DFT results

We ran PBEsol on hexagonal FeGe (biaxially strained by -1.5% in the (101̄0) plane) and found that its lowest optical phonon at the zone centre (negative if imaginary) is 124.4 cm⁻¹.
We ran PBEsol on Fe₂BiSbO₈ [Immm] (uniaxially strained by +2.4% along [100]) and found that its lowest optical phonon at the zone centre (negative if imaginary) is 23.81 cm⁻¹.
We ran r2SCAN on Cd4ZnS4Se [R3m] and found that its lowest optical phonon at the zone centre (negative if imaginary) is 28.59 cm⁻¹, its mean lattice thermal conductivity at 300 K is 9.678 W/(m K), its lattice thermal conductivity across the c axis at 300 K is 10.50 W/(m K) and its mean lattice thermal conductivity at 300 K with a single isotope of each element is 10.06 W/(m K).
When Hf₆CdAg₅ [Cmm2] is calculated with r2SCAN, the lowest optical phonon at the zone centre (negative if imaginary) is 51.97 cm⁻¹.